Simulation summary

DFT-PBEsol predicts that CuVO3 (Cm) has a calculated smallest direct gap of 1.155 eV.
DFT (LDA) predicts that RhO2F6 (P-1) (external pressure of 2 GPa) has a highest spin moment of any atom of 1.224 μ_B.
DFT-PBEsol gives Ag2NiAl3 (P4/mmm) a heat of formation of -0.26 eV per atom.
r2SCAN+rVV10 predicts that NbCrMo (Imma) has a heat of formation of 0.15 eV per atom.
DFT-HSE06 predicts that VO (R-3m) has an electronic density of states near the Fermi level (within about 0.2 eV) of 0.506 states/eV per atom and a mean Fermi velocity ⟨vF⟩ of 6.210 10⁵ m/s.
DFT-r2SCAN gives Al4BP5 (R3m) a volume per atom of 18.9 Å³/atom.
PET-OMAD-S (machine-learned potential) gives KRbAl2Te4 (P2/m) a volume per atom of 35.6 Å³/atom.
DFT-PBEsol predicts that Ga4P3As (P3m1) (ε_biax = -1% in the (11-20) plane) has a calculated smallest direct gap of 0.845 eV.
BEEF-vdW predicts that Ga2GeS (I-42d) has a heat of formation of -0.34 eV per atom.
PBEsol+SOC predicts that SnVS3Se (P3m1) has a net magnetization of 0.09 μ_B/atom.
DFT-PBEsol gives TaAg3 (P-6m2) a ρab (phonon-limited, 300 K) of 10.89 μΩ-cm, a phonon-limited electrical resistivity ρc at room temperature of 28.44 μΩ-cm, a λe-ph of 0.458 and an electronic mean free path at room temperature of 9.694 nm.
PET-MAD-S 1.6 (machine-learned potential) predicts that BaSrNF (R3m) (remark: without LO-TO splitting) has a highest phonon wavenumber at q = 0 (without LO–TO splitting) of 437 cm^-1.
DFT-PBEsol predicts that Hf2CSe (P63/mmc) has an elastic stiffness constant C33 of 329.0 GPa, an elastic stiffness constant C44 of 148.6 GPa, a νH of 0.211, a longitudinal wave velocity of the polycrystalline aggregate of 5.310 km/s, an isotropic aggregate VS of 3.212 km/s and a ΘD (elastic) of 424.5 K.
r2SCAN+rVV10 predicts that TaGaSeCl4 (C2) has a ⟨d⟩ from the Se site to its 2 NNs of 2.814 angstrom.
optB88-vdW predicts that CsAgH4N2 (Pm) has a calculated smallest direct gap of 1.705 eV.
DFT-PBEsol gives BaRaPb2F8 (P4/mmm) an average high-frequency dielectric constant of 2.890, a static refractive index n(0) averaged over directions of 1.700 and a refractive index difference ne − no of -0.021.
DFT-r2SCAN predicts that CaF2-type NiSi2 has a frequency of the lowest Γ-point optical mode (negative values denote imaginary frequencies) of 318.1 cm^-1.
DFT-PBEsol predicts that CsRbTe (P42/mmc) has a mh* (harmonic average over directions) of 1.739 m₀, a Hill shear modulus of 4.68 GPa, a Young's modulus (Voigt–Reuss–Hill average) of 12.42 GPa, a ΔE (vs. P4/nmm phase) of 7.38 meV per atom and a νH of 0.327.
DFT-r2SCAN predicts that Ru3ZnSi2 (P4/mmm) has a lattice parameter a of 2.914 angstrom, a c lattice constant of 8.965 angstrom, a density of 9.264 g/cm3 and a ⟨dNN⟩ of 2.496 angstrom.
PBEsol on HSE06 bands with spin–orbit coupling gives wurtzite CdS (P63mc) (+3% biaxial strain in the (0001) plane) a one-third of the trace of the electron mobility tensor at room temperature of 345.4 cm2/V·s, a μn (∥ strain plane, avg., 300 K) of 359.8 cm2/V·s, an electron drift mobility at room temperature, perpendicular to the strain plane of 316.6 cm2/V·s, a Tr(μh)/3 at room temperature of 29.18 cm2/V·s, a μh (strain-plane average, 300 K) of 18.75 cm2/V·s and a component of the hole mobility tensor normal to the strained plane at room temperature of 50.04 cm2/V·s. Experiment gives unstrained CdS (P63mc) an electron mobility of 0.034 m²/(V s) (300 K, pure). Experiment gives unstrained CdS (wurtzite, P63mc) a hole mobility of 50 cm²/(V s) (300 K).
DFT-r2SCAN gives Co3NiCu8 (P-3m1) a volume per atom of 11.2 Å³/atom.
r2SCAN+D3(BJ)-ATM predicts that LuNbO4 (Cmc21) has an average high-frequency dielectric constant of 4.712 and a static refractive index n(0) averaged over directions of 2.171.
MACE-MPA-0 (machine-learned potential) gives Ba4BiAsO8 (Cmmm) (uniaxial strain ε = +0.75% along [100]) a frequency of the lowest Γ-point optical mode (negative values denote imaginary frequencies) of -52.76 cm^-1.
DFT (LDA) predicts that Al3B2P5 (Imm2) (remark: doubtful: it includes the strain energy of another functional's geometry) has a heat of formation of -0.35 eV per atom.